DFT results

Within r2SCAN+rVV10, SnP2S6 (space group R3, no. 146) (evaluated at temperature T = 300 K) is found to have a frequency below which heat is carried in 100 nm grains (50%) of 53 cm-1 and a frequency below which heat is carried in 100 nm grains (90%) of 95 cm-1. rubidium tetratitanate (Rb2Ti4O9) (space group C2/m, no. 12) was studied in r2SCAN meta-GGA (remark: without LO-TO splitting), where its top optical phonon equals 914 cm-1.